DFT results

We ran r2SCAN molecular dynamics on one impact of a neutral 25 eV Ar atom on fluorinated (-111) surface of monoclinic HfO2, carrying 18.3 F per nm², after 2.3 exchanges per nm², each of an O for 2 F (incident along the normal, on a line that passes 1.32 Å from F 1.0 Å above the top and 0.56 Å from Hf 0.5 Å below the top, slab at 0 K, depths below the host's highest atom, negative above it) (remark: the total energy wasn't well conserved; one trajectory, not a mean) and found that its kinetic energy of the projectile (at 38.1 fs) is 7.88 eV, its kinetic energy of the projectile (at 47.1 fs) is 10.98 eV, its kinetic energy of the projectile (at 56 fs) is 11.23 eV, its kinetic energy of the projectile (at 64.8 fs) is 11.29 eV and its kinetic energy of the projectile (at 73.6 fs) is 11.29 eV. When one impact of a neutral 50 eV Ar atom on rearranged configuration of F- and NH-bearing amorphous Si3N4 (incident at 55° from the normal, on a line that passes 0.90 Å from H 0.7 Å above the top and 0.89 Å from N at the top, slab at 0 K, depths below the host's highest atom, negative above it) is calculated with r2SCAN molecular dynamics (remark: one trajectory, not a mean; a learned potential made the glass), the kinetic energy of the projectile (at 22.6 fs) is 28.55 eV, the kinetic energy of the projectile (at 28.7 fs) is 20.22 eV, the kinetic energy of the projectile (at 63.4 fs) is 8.97 eV, the kinetic energy of the projectile (at 100.7 fs) is 8.60 eV, the kinetic energy of the projectile (at 131.2 fs) is 8.96 eV and the kinetic energy of the projectile (at 173.2 fs) is 8.95 eV.